Os3Sn7 (Im-3m), r2SCAN structure by r2SCAN meta-GGA → ⟨vF⟩ 3.36 ×10⁵ m/s
BaAuSn3 (I4mm, #107), crystal structure from r2SCAN by DFT (PBEsol) → ⟨vF⟩ 9.45 ×10⁵ m/s
LaPd2In (P63/mmc), r2SCAN structure by r²SCAN+SOC → ⟨vF⟩ 6.38 ×10⁵ m/s
SrSn3 (R-3m, #166), crystal structure from r2SCAN by LAK → ⟨vF⟩ 6.38 ×10⁵ m/s
CaZn2Al2 (I4/mmm, #139), crystal structure from r2SCAN by DFT (PBEsol) → ⟨vF⟩ 9.27 ×10⁵ m/s
filled β-Mn-type Mo3Ni2N, crystal structure from r2SCAN by DFT (PBEsol) → ⟨vF⟩ 1.84 ×10⁵ m/s
LaOs2Si2 (I4/mmm, #139), crystal structure from r2SCAN by HSE06 hybrid DFT → ⟨vF⟩ 6.97 ×10⁵ m/s
CaNi2Ge2 (I4/mmm, #139), crystal structure from r2SCAN by HSE06 hybrid DFT → ⟨vF⟩ 7.46 ×10⁵ m/s
Ta2PdSe6 (C2/m, #12), r2SCAN-optimized geometry with lattice parameters b < c < a by HSE06 hybrid DFT (remark: without dispersion, so weakly bound layers or chains may lie too far apart) → ⟨vF⟩ 5.27 ×10⁵ m/s
BaBi3 (Pm-3m, #221), crystal structure from r2SCAN by r²SCAN+SOC (remark: without dispersion, so weakly bound layers or chains may lie too far apart; the lattice has imaginary phonons at 295 K in one or more functionals) → ⟨vF⟩ 7.75 ×10⁵ m/s
LaAuAl (Pnma, #62), r2SCAN-optimized geometry with lattice parameters b < c < a by r2SCAN meta-GGA → ⟨vF⟩ 3.58 ×10⁵ m/s
La4Si4I3 (C2/m, #12), r2SCAN-optimized geometry with lattice parameters b < c < a by r²SCAN+SOC (remark: without dispersion, so weakly bound layers or chains may lie too far apart) → ⟨vF⟩ 4.05 ×10⁵ m/s
Sc3P (Pnma, #62), r²SCAN geometry, c < a < b setting by DFT (PBEsol) → ⟨vF⟩ 1.31 ×10⁵ m/s
γ''-NbNi3 (I4/mmm), r2SCAN structure by HSE06 hybrid DFT → ⟨vF⟩ 6.47 ×10⁵ m/s
SrCu2Ga (R-3m), r2SCAN structure by LAK → ⟨vF⟩ 8.54 ×10⁵ m/s
YIrGe2 (Immm, #71), r2SCAN-relaxed structure, a < b < c by DFT (PBEsol) → ⟨vF⟩ 5.20 ×10⁵ m/s
MgZn2-type BaMg2, crystal structure from r2SCAN by HSE06 hybrid DFT → ⟨vF⟩ 4.74 ×10⁵ m/s
LiPdH (P4/mmm, #123), crystal structure from r2SCAN by r2SCAN meta-GGA → ⟨vF⟩ 10.4 ×10⁵ m/s
Y3Au2 (P4/mbm, #127), crystal structure from r2SCAN by LAK → ⟨vF⟩ 2.10 ×10⁵ m/s
NaTl (Cmcm, #63), structure relaxed with r2SCAN, axes chosen so that a > b > c by HSE06 hybrid DFT → ⟨vF⟩ 9.08 ×10⁵ m/s
D022 TaPd3, crystal structure from r2SCAN by r²SCAN+SOC → ⟨vF⟩ 6.22 ×10⁵ m/s
KNb4O6 (P4/mmm, #123), crystal structure from r2SCAN by HSE06 hybrid DFT → ⟨vF⟩ 6.03 ×10⁵ m/s
Sr3Rh8B6 (Fmmm), r2SCAN structure, axes a < b < c by r²SCAN+SOC → ⟨vF⟩ 4.74 ×10⁵ m/s
Zr5Pb3Sn (P63/mcm), r2SCAN structure by LAK → ⟨vF⟩ 4.03 ×10⁵ m/s